layered hexagonal (held flat) Al0.67Sc0.33N with Ca on 4.17% of the cation sites and O on 4.17% of the anion sites, stress-free, one quasi-random Al30Sc16Ca2N46O2 cell | HSE06 on r2SCAN+rVV10 geometries (remark: not checked against measurements) | highest occupied level relative to that of the wurtzite phase, aligned at the anions: 0.93 eV | conduction-band offset relative to the wurtzite phase, aligned at the anions: -0.43 eV
polar o-phase (Pca21) HfO₂ (001) film with 12 layers of metal ions and vacuum on both sides, polar along c, F⁻ addition (positive face) paired with O-to-F exchange (negative face), 1 of each per cell, in-plane area 26 Å² | one-shot HSE06 on r2SCAN+rVV10 orbitals and geometries (remark: not checked against measurements) | surface energy γ (mean of both faces, relative to the crystal and free HF and H2O at 0 K): 1.09 J/m2 | relative energy ΔE with the bulk m-phase (P21/c) and isolated HF and H₂O at 0 K as reference states: 221.1 meV per cation | energy of the parent bulk crystal relative to the bulk monoclinic (P21/c) phase: 71.9 meV per cation
anatase-type TiO₂ doped with 1 Ti-site Ca and 2 O-site F per 8 formula units, space group P4̄2m, lowest-energy configuration sampled, fully relaxed at zero pressure | r2SCAN+rVV10 (remark: not checked against measurements) | calculated band-gap energy: 2.52 eV
model of the native oxide film on cobalt, wurtzite CoO(0001) with bridging OH at a surface density of 5.7 nm⁻², reaction [C5H7O2]* + MoCl5 → Cl* + [C5H7O2]MoCl4* at a full inhibitor layer of acetylacetone (enol) (bound by Hacac + OH* → C5H7O2* + H2O; 2.8 per nm²), less one molecule per cell,, 1.40 nm² periodic slab, gas held at 10 Pa | transition-state theory on r2SCAN+rVV10 (remark: not checked against measurements; with estimated vibrations) | log10 of forward reaction events per site per second at 400 °C, disregarding the reverse reaction: 4.1